Computed values

SevenNet-0 (machine-learned potential) gives Rb2TlCO3F (space group P2_1/m) (remark: doubtful: the cell and its end members may not have kept one structure) a ΔH_mix relative to Tl3CO3F (P63/m) and Rb3CO3F (P63/m) of -17.30 meV per atom.